Within vdW-DF-cx, LiAgSc2Se3Te in P1 (remark: doubtful) is found to have a reciprocal of the direction-averaged inverse hole effective mass of 1.969 m0.
Within HLE17, In2Ga2AlP5 in R3m, No. 160 is found to have a reciprocal of the direction-averaged inverse hole effective mass of 0.281 m0.
Cs2PbF6 in P-3m1 was studied in DFT-HSE06 (remark: doubtful), where its reciprocal of the direction-averaged inverse hole effective mass equals 6.337 m0.
Within r2SCAN+rVV10, Sn2GeSiO8 in C2/m, No. 12 is found to have a reciprocal of the direction-averaged inverse hole effective mass of 1.373 m0.
Within TASK, Zn3S2Te in I-4m2, No. 119 (remark: doubtful) is found to have a reciprocal of the direction-averaged inverse hole effective mass of 0.382 m0.
Cs2AgCl7 in I4/mmm, No. 139 was studied in BEEF-vdW (remark: doubtful), where its reciprocal of the direction-averaged inverse hole effective mass equals 1.614 m0.
Within r2SCAN+rVV10, thallium tin triiodide (TlSnI3) in R-3, No. 148 is found to have a reciprocal of the direction-averaged inverse hole effective mass of 0.420 m0, a Hill shear modulus of 1.58 GPa, a VRH-averaged elastic modulus E of 4.60 GPa, a C11 of 15.99 GPa and a C12 of 14.77 GPa.
Within r2SCAN+D4, InSbO3 in Pna2_1, No. 33 is found to have a reciprocal of the direction-averaged inverse hole effective mass of 1.454 m0.
Within DFT-r2SCAN, Pb5SSe3Te in R3m, No. 160 (remark: doubtful) is found to have a reciprocal of the direction-averaged inverse hole effective mass of 0.140 m0.
Within DFT-r2SCAN, BeZnGeSiAs4 in I-4, No. 82 is found to have a reciprocal of the direction-averaged inverse hole effective mass of 0.187 m0.
ordered MgTe0.25Se0.75 in P-43m, No. 215 was studied in DFT-r2SCAN, where its reciprocal of the direction-averaged inverse hole effective mass equals 0.535 m0, its Hill shear modulus equals 16.83 GPa, its VRH-averaged elastic modulus E equals 45.07 GPa, its frequency of the highest optical mode at Γ in the computed cell equals 319.1 cm^-1, its E_mix (ref. MgTe and MgSe, both F-43m) equals 17.70 meV atom⁻¹ and its Poisson's ratio (Voigt–Reuss–Hill average) equals 0.339.
hafnium molybdate (HfMo2O8) in P-3m1, No. 164 was studied in vdW-DF (remark: doubtful: it relaxed to a cell whose proportions differ from the given one's by over 8%), where its reciprocal of the direction-averaged inverse hole effective mass equals 3.073 m0.
Within DFT-PBEsol, ordered InSe0.5S0.5 in P2/m, No. 10 (remark: doubtful: it relaxed to a cell whose proportions differ from the given one's by over 8%) is found to have a reciprocal of the direction-averaged inverse hole effective mass of 0.284 m0, a Hill shear modulus of 20.05 GPa, a VRH-averaged elastic modulus E of 50.05 GPa, a Poisson's ratio (Voigt–Reuss–Hill average) of 0.248 and a vL (polycrystal) of 3.208 km s⁻¹.
Within DFT-r2SCAN, K3LuBrCl5 in P1, No. 1 (remark: doubtful) is found to have a reciprocal of the direction-averaged inverse hole effective mass of 2.912 m0.
Within DFT (LDA), GaBrI2 in Cm is found to have a reciprocal of the direction-averaged inverse hole effective mass of 0.879 m0, a Hill shear modulus of 6.56 GPa, a VRH-averaged elastic modulus E of 16.86 GPa and a Poisson's ratio (Voigt–Reuss–Hill average) of 0.285.
Within r2SCAN+rVV10, MgGeP2O8 in C2/m, No. 12 (remark: doubtful) is found to have a reciprocal of the direction-averaged inverse hole effective mass of 1.816 m0.
Within LAK, SnHfO3 in R3m is found to have a reciprocal of the direction-averaged inverse hole effective mass of 0.985 m0.
Ba4AsBrCl4 in Cm, No. 8 was studied in DFT-r2SCAN (remark: doubtful), where its reciprocal of the direction-averaged inverse hole effective mass equals 2.828 m0.
LiTiRhSn in F-43m, No. 216 was studied in mTASK, where its reciprocal of the direction-averaged inverse hole effective mass equals 0.777 m0.
Within DFT-r2SCAN, KPS in P21/m is found to have a reciprocal of the direction-averaged inverse hole effective mass of 0.515 m0.
Within DFT-PBEsol, Be2SSe in I-42d is found to have a reciprocal of the direction-averaged inverse hole effective mass of 0.535 m0, a Hill shear modulus of 58.85 GPa, a VRH-averaged elastic modulus E of 144.4 GPa, a C11 of 144.0 GPa and a C12 of 59.73 GPa.
ordered Mg0.8Hg0.2O in I4/m, No. 87 was studied in DFT-r2SCAN (remark: doubtful), where its reciprocal of the direction-averaged inverse hole effective mass equals 1.834 m0.
Within MVS, NaIrS2 in R3m is found to have a reciprocal of the direction-averaged inverse hole effective mass of 1.183 m0.
CaZnSi2N4 in I-4, No. 82 was studied in PBEsol+U (remark: doubtful), where its reciprocal of the direction-averaged inverse hole effective mass equals 2.597 m0.